Within r2SCAN meta-GGA, WMoN2 in P3m1 (-0.8% biaxial strain in the (0001) plane) is found to have an average volume per atom of 10 Å³ per atom. Nb7Fe6C8 in P6/m was studied in DFT (PBE), where its average volume per atom equals 11 Å³ per atom.